Q: What does PBEsol give for an isolated Au adatom at the B-type step (triangular microfacet) on Hf(0001)?
A: The minimum Hf distance at the step's foot is 2.72 Å and the Hirshfeld local magnetic moment magnitude at the bottom of the step is 0.00 μB.